| Formula | Space group | System | Theory | Calculated bandgap [eV] |
|---|---|---|---|---|
| Nb3Ti7 | - | (100)-oriented slab, ~13 Å thick, indexed on the ordered crystal's axes | HISS | 0.0 |
| MoTa(110) surface | I4/mmm | 14.4 Å slab | r²SCAN+SOC | 0.0 |
| ZnAgSc4(110) surface | P4/mmm | 6.9 Å slab | HSE06 | 0.0 |
| AgLaOSe(100) surface | P4/nmm | 6.1 Å slab | HISS | 1.7 |
| PtCu2 | P-3m1 | (11-20) surface, 5.3 Å film | r²SCAN+SOC | 0.0 |
| NiFeSe4 | C2/m | two-dimensional structure, 1 ML | HSEsol | 0.0 |
| Ga12Mn(001) surface | Im-3 | 3.7 Å slab | GGA-PBEsol | 0.0 |
| Cr2Nb | I4_1/amd | - | GGA-PBEsol | 0.0 |
| Ni2Co4Fe(11-20) surface | R3m | 3.7 Å slab | r²SCAN | 0.0 |
| Pb5Sr3O8 | Cm | - | GW (G0W0 from PBEsol) | 2.3 |
| TaW2MoN4 | P-6m2 | (11-20) surface, 7.1 Å film | HSEsol+SOC | 0.0 |
| Sn4CuAuCo2(10-10) surface | P-3m1 | 3.5 Å slab | HISS | 0.0 |
| Ni3PtRu2Co | Imm2 | - | GGA-PBEsol | 0.0 |
| Cs4BeP2 | R-3m | (10-10) surface, 8.6 Å film | HISS+SOC | 0.7 |
| Rh2LaSi2N(100) surface | I4/mmm | 6.0 Å slab | r²SCAN | 0.0 |
| Cd2Ag3CuGe2Te8 | C2 | - | ωB97X | 4.6 |
| In2GaAlSe6 | C2/c | - | GGA-PBEsol | 0.6 |
| Sr4CaS5 | I4/mmm | (100) surface, 4.2 Å film | BLYP | 2.6 |
| FePt8 | - | (100) film, about 8 Å thick ({110} on the underlying cubic axes), with Ag for the outermost Pt | SCAN+rVV10 | 0.0 |
| ReLa2LiO6(010) surface | P2_1/c | 5.7 Å slab | GGA-PBEsol | 1.0 |
| Mn2Fe | C2/m | (100) surface, 17.3 Å film | r²SCAN | 0.0 |
| LaZr2Ga2 | I4/mmm | (100) surface, 8.5 Å film | MGGAC | 0.0 |
| Ni3Nb | P6_3/mmc | - | GGA-PBEsol | 0.0 |
| SnPd6Ca2(0001) surface | P-3m1 | 11.9 Å slab | LDA | 0.0 |